Task: estimate the DD-r²SCANH with spin-orbit coupling result for orthorhombic K₂TeS₂ (Cmc2₁).
Answer: smallest vertical gap relative to the band gap E_g, both from DD-r2SCANH 0.09 eV

Task: estimate the DD-r²SCANH with spin-orbit coupling result for InAl4Sb5 (I-4).
Answer: smallest vertical gap relative to the band gap E_g, both from DD-r2SCANH 0.27 eV

Q: What does DD-r²SCANH give for trigonal MgAl₂Si₄C₆ (P-3m1)?
A: The smallest vertical gap relative to the band gap E_g, both from DD-r2SCANH is 0.73 eV.

Q: What does DD-r²SCANH with spin-orbit coupling give for orthorhombic ordered MgTe₀.₇₅S₀.₂₅ (Pmm2)?
A: The smallest vertical gap relative to the band gap E_g, both from DD-r2SCANH is 0.00 eV.

Q: What does DD-r²SCANH with spin-orbit coupling give for trigonal YF₃ (P-3c1)?
A: The smallest vertical gap relative to the band gap E_g, both from DD-r2SCANH is 0.00 eV.

Task: estimate the DD-r²SCANH with spin-orbit coupling result for monoclinic TeSeO₄ (Cc).
Answer: smallest vertical gap relative to the band gap E_g, both from DD-r2SCANH 0.16 eV

Q: What does DD-r²SCANH with spin-orbit coupling give for CsRu(CN)3 (I-43m)?
A: The smallest vertical gap relative to the band gap E_g, both from DD-r2SCANH is 0.00 eV.

Task: estimate the DD-r²SCANH with spin-orbit coupling result for cubic ordered Sn₀.₅Ge₀.₅Br₄ (F-43m).
Answer: smallest vertical gap relative to the band gap E_g, both from DD-r2SCANH 0.00 eV

Task: estimate the DD-r²SCANH result for orthorhombic ordered K₀.₅Li₀.₅C (Pnma).
Answer: smallest vertical gap relative to the band gap E_g, both from DD-r2SCANH 0.20 eV

Task: estimate the DD-r²SCANH with spin-orbit coupling result for trigonal Mg₂Sb₃(BF₄)₄F₉ (P3).
Answer: smallest vertical gap relative to the band gap E_g, both from DD-r2SCANH 0.03 eV

Q: What does DD-r²SCANH with spin-orbit coupling give for rhombohedral ordered CsBa₀.₂₅Sr₀.₇₅AsO₃ (R3)?
A: The smallest vertical gap relative to the band gap E_g, both from DD-r2SCANH is 0.07 eV.

Task: estimate the DD-r²SCANH with spin-orbit coupling result for orthorhombic CdGa₄ON₄ (Cmc2₁).
Answer: smallest vertical gap relative to the band gap E_g, both from DD-r2SCANH 0.00 eV

Q: What does DD-r²SCANH with spin-orbit coupling give for orthorhombic K₂NaSbSeS₃ (Pnma)?
A: The smallest vertical gap relative to the band gap E_g, both from DD-r2SCANH is 0.00 eV.

Q: What does DD-r²SCANH with spin-orbit coupling give for hexagonal Ga₃Mo₂S₇ (P-6)?
A: The smallest vertical gap relative to the band gap E_g, both from DD-r2SCANH is 0.28 eV.

Task: estimate the DD-r²SCANH with spin-orbit coupling result for orthorhombic Mg(XeF₂)₂(AsF₆)₂ (Pbam).
Answer: smallest vertical gap relative to the band gap E_g, both from DD-r2SCANH 0.00 eV

Q: What does DD-r²SCANH with spin-orbit coupling give for trigonal BeWSiO₆ (P312)?
A: The smallest vertical gap relative to the band gap E_g, both from DD-r2SCANH is 0.58 eV.

Q: What does DD-r²SCANH with spin-orbit coupling give for sulvanite-type Cu₃TaTe₄?
A: The smallest vertical gap relative to the band gap E_g, both from DD-r2SCANH is 0.63 eV.

Q: What does DD-r²SCANH with spin-orbit coupling give for tetragonal InSnTaO₆ (P4₂nm)?
A: The smallest vertical gap relative to the band gap E_g, both from DD-r2SCANH is 0.00 eV.

Q: What does DD-r²SCANH with spin-orbit coupling give for Li2ZnBr4 (Pnma)?
A: The smallest vertical gap relative to the band gap E_g, both from DD-r2SCANH is 0.00 eV.

Q: What does DD-r²SCANH give for MgSi(BO3)2 (R-3)?
A: The smallest vertical gap relative to the band gap E_g, both from DD-r2SCANH is 0.26 eV.

Q: What does DD-r²SCANH with spin-orbit coupling give for Na2SbAsSeS3 (P1)?
A: The smallest vertical gap relative to the band gap E_g, both from DD-r2SCANH is 0.00 eV.

Task: estimate the DD-r²SCANH with spin-orbit coupling result for orthorhombic ordered Ge₀.₅Si₀.₅N (Pna2₁).
Answer: smallest vertical gap relative to the band gap E_g, both from DD-r2SCANH 0.30 eV

Task: estimate the DD-r²SCANH with spin-orbit coupling result for hexagonal CaIn₂P₂ (P6₃/mmc).
Answer: smallest vertical gap relative to the band gap E_g, both from DD-r2SCANH 0.25 eV

Q: What does DD-r²SCANH with spin-orbit coupling give for tetragonal MgBeSn₂P₄ (I-4)?
A: The smallest vertical gap relative to the band gap E_g, both from DD-r2SCANH is 0.07 eV.